DFT results

| Crystal | Symmetry | Case | Theory | Remark | Result |
|---|---|---|---|---|---|
| YAl2InO6 | R-3 | - | LDA | doubtful | mh* (harmonic average over directions) 4.034 mₑ |
| CsNbO3 | R3m | - | r2SCANh | - | theoretical band gap Eg 4.18 eV |
| double perovskite Ba2NbO6Sc | Fm-3m, #225 | - | GGA-PBEsol | - | lowest zone-centre optic mode frequency (negative when imaginary) 81.67 1/cm; ⟨ε∞⟩ 5.245; long-wavelength refractive index n∞ averaged over polarisation directions 2.290; double refraction (ne − no) 0.000 |
| As2KMg4P | P4/mmm, #123 | - | r²SCAN | without LO-TO splitting | highest Γ-point phonon frequency 328 1/cm |
| BaH3ISr | C2/m, #12 | - | LDA | - | mh* (harmonic average over directions) 0.271 mₑ |
| NiInCu2 | I-4m2 | - | vdW-DF | doubtful: it relaxed to a cell whose proportions differ from the given one's by over 8% | atomic volume 14.9 Å³/atom |
| GaNb5 | P2/m, #10 | -0.75% [100] uniaxial strain | GGA-PBEsol | doubtful: it relaxed to a cell whose proportions differ from the given one's by over 8% | atomic volume 17.0 Å³/atom |
| Ge2O7Y2 | C2/m, #12 | +2% (001) biaxial strain, out-of-plane dimension fixed | LDA | - | theoretical Eg (direct) 4.002 eV |
| SnGe | Imm2 | +3.38% shear strain between [010] and [100] | PET-MAD-S 1.6+D3(BJ) (machine-learned potential) | - | lowest zone-centre optic mode frequency (negative when imaginary) 43.87 1/cm |
| NaLi2O9 | Imm2 | - | LDA | - | E_f -0.98 eV atom⁻¹ |
| Al2BaSe2Te2 | Cccm, #66 | - | DD-r2SCANH+SOC | - | theoretical band gap Eg 3.39 eV |
| Cu6SbSn | Fm-3m, #225 | in the Rh6SnSb lattice | r²SCAN | - | average nearest-neighbor distance ⟨dNN⟩ 2.776 angstrom; average nearest-neighbor distance at the 12-coordinate Cu site 2.776 angstrom |